- K2FeSe2O6 (R-3m): HSE06 theoretical band gap 3.56 eV
- Ni$_{4}$PdPtMn$_{2}$ (Pmm2, orthorhombic): WC density of states within about 0.2 eV of the Fermi level 0.953 states/eV per atom, spin polarisation near the Fermi level 2.23 %, largest spin moment on one atom 3.416 μB
- Mg3Hg3Se5Te (P3m1): r2SCAN (remark: without LO-TO splitting) highest zone-center phonon 299 cm⁻¹
- SnPd (P6/mmm, hexagonal), at the lattice parameters of AgSn: PBEsol+DMFT largest lasting moment of a d shell in the paramagnet 0.020 μB, largest instantaneous moment of a d shell 0.676 μB, mass enhancement of the quasiparticles 1.016